DFT results

Task: estimate the r2SCAN+rVV10 shifted to the HSE06 gap result for K2Se5 (P212121).
Answer: calculated energy difference ΔE (absorption onset minus band gap) 0.13 eV, direct absorption onset at α = 10 μm⁻¹ 1.98 eV, direct optical absorption coefficient α at λ = 589 nm 15 per μm and theoretical maximum power conversion efficiency of a 0.5 μm thick solar cell from direct absorption 26.2 %

Q: What does r2SCAN+rVV10 shifted to the HSE06 gap give for Hf₂ZnNa₂Se₆ (C2/m)?
A: The calculated energy difference ΔE (absorption onset minus band gap) is 0.57 eV, the direct absorption onset at α = 10 μm⁻¹ is 2.61 eV, the direct optical absorption coefficient α at λ = 589 nm is 0.00 per μm and the theoretical maximum power conversion efficiency of a 0.5 μm thick solar cell from direct absorption is 11.8 %.

Q: What does r2SCAN+rVV10 shifted to the HSE06 gap give for TiTl₂I₂Br₄ (I4/mmm)?
A: The calculated energy difference ΔE (absorption onset minus band gap) is 0.30 eV, the direct absorption onset at α = 10 μm⁻¹ is 2.46 eV, the direct optical absorption coefficient α at λ = 589 nm is 0.090 per μm and the theoretical maximum power conversion efficiency of a 0.5 μm thick solar cell from direct absorption is 16.0 %.

Q: What does r2SCAN+rVV10 shifted to the HSE06 gap give for BiK₄H (Cmcm)?
A: The calculated energy difference ΔE (absorption onset minus band gap) is 0.18 eV, the direct absorption onset at α = 10 μm⁻¹ is 1.73 eV, the direct optical absorption coefficient α at λ = 589 nm is 33 per μm and the theoretical maximum power conversion efficiency of a 0.5 μm thick solar cell from direct absorption is 27.6 %.